Formula  Symmetry  System  Functional  Remark  Result
CrNbCN  #123  biaxially strained by +1.6% in the (001) plane  PBEsol  -  lattice constant a 3.125 Å; lattice constant c 4.168 Å; density 6.975 g/cm³; mean distance to the nearest neighbour 2.084 Å; shortest distance from C to its first shell of neighbours 2.084 Å; longest distance from C to its first shell of neighbours 2.209 Å
UCuAs2  #129  -  optB88-vdW  doubtful: it includes the strain energy of another functional's geometry  formation energy -0.5 eV per atom
In5AlN3P3  #156  -  HSE06  -  calculated band gap 0.0 eV
Sc2PdCu  Fm-3m  -  r²SCAN+SOC  -  volume 17 Å³ per atom
CoPd2Zn  #99  -  PBEsol  -  density of states within about 0.2 eV of the Fermi level 0.800 states/eV per atom; mean Fermi velocity 3.119 10⁵ m/s; spin polarisation near the Fermi level -53.16 %; largest spin moment on one atom 1.589 μB; magnetocrystalline anisotropy (positive for an easy axis) 0.091 meV/atom; magnetocrystalline anisotropy per volume (positive for an easy axis) 1.114 MJ/m³
ordered Mg0.4Hg0.6Te  #119  -  PBEsol  doubtful: the gap is so narrow that the bands may be inverted  hole mass (harmonic mean over directions) 0.088 m_e
ordered Mg0.5Zn0.5PbS2  #82  4 GPa  PBEsol0  -  calculated band gap 2.4 eV
Sr2ScAuO6  #225  -  PBEsol  doubtful  electron effective mass 0.51 electron masses